First-principles data

Formula, System, Functional, Shortest intermolecular H-H contact [Å]
solid Ti(C10H19BN)Cl3, "molecular crystal, space group P21/c, 4 formula units per primitive cell", rev-vdW-DF2, 2.25